Calculated properties

- KBa2GdO4 [I-42m]: r²SCAN (remark: the magnetic order is undecided) total magnetic moment per atom 0.88 μ_B/atom